First-principles data

Formula  Symmetry  Theory  Result
(CH3NH3)2NaRuCl6  C2/m  r2SCAN+rVV10 shifted to the HSE06 gap  index of refraction at 589 nm along a principal axis tilted 44° from a 1.78; RI at 589 nm (44° from the c axis) 1.81; refractive index along the b axis at 589 nm 1.84
PuHBr4  P-1, #2  r2SCAN+rVV10 shifted to the HSE06 gap  RI at 589 nm (21° from the c axis) 1.79; index of refraction at 589 nm along a principal axis tilted 46° from a 1.84; n(589 nm) at 46° from the b axis 1.97
C16H8F6O2  P21/c, #14  r2SCAN+rVV10 shifted to the HSE06 gap  RI at 589 nm (9° from the c axis) 1.74; refractive index along the b axis at 589 nm 1.97; refractive index at 589 nm nearly normal to the bc plane 2.08
NaSr2BiO  P4/mmm, #123  r2SCAN shifted to the HSE06 gap+SOC  n(E ⊥ c) at 589 nm 3.08; refractive index n_c at 589 nm 2.89
C10H8N4S  P3221, #154  r2SCAN+rVV10 shifted to the HSE06 gap  n(E ⊥ c) at 589 nm 1.83; refractive index n_c at 589 nm 1.85
C5H4O4N2  P21, #4  r2SCAN+rVV10 shifted to the HSE06 gap  index of refraction at 589 nm along a principal axis tilted 10° from a 2.02; RI at 589 nm (14° from the c axis) 2.20; refractive index along the b axis at 589 nm 2.37
MgInCl3  Pnma, #62  r2SCAN+rVV10 shifted to the HSE06 gap  n (E ∥ a, λ = 589 nm) 2.11; refractive index along the b axis at 589 nm 2.30; refractive index n_c at 589 nm 2.05
K2Ca2USe6  C2/m, #12  r2SCAN+rVV10 shifted to the HSE06 gap  refractive index n for 589 nm light polarised almost normal to the a–b plane 2.37; index of refraction at 589 nm along a principal axis tilted 7° from a 2.61; refractive index along the b axis at 589 nm 2.66